When NbNa2SbO6 [R-3, #148] (R-3 order with 0% unlike pairs) is calculated with vdW-DF (remark: doubtful: it includes the strain energy of another functional's geometry), the ΔHf is -2.1 eV/atom.